First-principles data

Crystal  Case  Theory  Remark  Result
the aqueous cleavage of the Zn-O bond of Zn(OH)(H2O)2-OGa(OH)2(H2O) (a cluster model of an oxide of In, Ga, Zn or Sn, such as IGZO or ITO) by oxalic acid  3 further explicit waters, etchant at 1 mol/L, a path on which the metal first binds the new group  PBE0-D3(BJ)/SMD//B3LYP-D4  this method missed its lab check; the change with temperature is unreliable; the metal has fewer neighbors than in many solids, so may react far more easily than its film; the metal may hold too few waters; ωB97M-V's barriers on metals are below measured ones; forms with a further bridge, which can be much lower, were left out  log10 of the Eyring rate per bond in s⁻¹ (80 °C, 1 mol/L of etchant) 9.0
Si₀.₅Ge₀.₅(100)-(2×1):H surface (one H per dimer atom)  reaction Si-H* + SiH3(NiPr2) → Si-SiH3* + HNiPr2 (ligand exchange on a hydrogen-ended surface), A = 1.22 nm² per surface cell  rev-vdW-DF2//r²SCAN+rVV10  not checked against measurements; one random arrangement of the alloy  adsorption energy before reaction (negative if bound) -0.45 eV; reaction energy (from the separated reactants to the separated products) -0.06 eV
(101)-oriented α-cristobalite SiO₂ with 4.9 single surface silanol groups per square nanometer  etch step (*O)3Ti(OH) + HCl(g) → (*O)3TiCl + H2O(g) (HCl replacing OH; Ti in place of the reacting Si atom), simulation cell of 1.63 nm²  r²SCAN+rVV10  -  zero-point correction to the adsorption energy before reaction 0.06 eV; zero-point correction to the reaction energy (from the separated reactants to the separated products) 0.06 eV
adsorbed Cl atom on NiSi(111) with mixed Ni–Si termination  -  rev-vdW-DF2  this method missed its lab check  adsorption energy (negative if bound) -3.84 eV; formation energy (against HCl(g) and H2(g)) -1.56 eV